We ran HSE06 on r²SCAN geometries on an In atom (neighbours O at 2.10, 2.10, 2.12, 2.22 and 2.33 Å; nearest metal Zn at 2.95 Å; 2.51 Å from the defect) at an O vacancy (charge +1; the missing O was bonded to 1 In and 3 Ga; nearest metals Ga at 2.0 Å, Ga at 2.3 Å, Ga at 2.4 Å, In at 2.5 Å and Ga at 3.7 Å) in glassy InGaZnO4 (remark: a learned potential made the glass; it may ionize in a larger cell; this form is never the stable one in HSE06) and found that its integrated s spin density within the atom's PAW sphere is 0.004 electrons, its p-orbital spin population in the atom's PAW sphere is 0.002 electrons and its local d spin magnetization in the PAW sphere is 0.001 electrons.